Calculated properties

Crystal, Space group, Case, Method, Quadrupole coupling eQVzz/h of ¹⁴N [MHz], Net spin on the atom (in its Voronoi cell) [electrons]
wurtzite gallium nitride, -, "Cr_{Ga}, charge -1, spin 2, about C3v symmetry, nucleus: N with 4 Ga at 1.93 to 1.96 Å, 4.95 Å from the atom with the most spin, mean of 6 alike", r2SCAN on HSE06 geometries, -0.29, 0.006
wurtzite AlN, P63mc, "Ga on Al's site next to Zn on Al's site, charge +1, spin 1, about Cs symmetry, nucleus: N with 2 Al at 1.90 Å, 1 Ga at 1.98 Å and 1 Zn at 2.11 Å, 3.25 Å from the atom with the most spin", r2SCAN on HSE06 geometries, 4.04, 0.485